Calculated properties

HSE06 on r²SCAN+rVV10 geometries gives an SnS-type monolayer of GeTe (uniform polarization reversal at fixed lattice) (remark: not checked against measurements; not at this method's own saddle) a switching energy barrier of 85.56 meV per 4-atom cell. HSE06 on r²SCAN+rVV10 geometries gives monolayer SnTe (SnS type) (at +2% strain along the zigzag axis with the other axis held, uniform polarization reversal at fixed lattice) (remark: not checked against measurements; not at this method's own saddle) a switching energy barrier of 5.69 meV per 4-atom cell. r²SCAN+rVV10 gives SnS-type Pb2SeTe monolayer, PbSe side up and PbTe side down (coherent switching, fixed cell) (remark: not checked against measurements) a switching energy barrier of 5.50 meV per 4-atom cell. r²SCAN gives an SnS-type monolayer of PbSnS2 (Sn and S above, Pb and S below) (coherent switching, fixed cell) (remark: not checked against measurements) a switching energy barrier of 42.17 meV per 4-atom cell.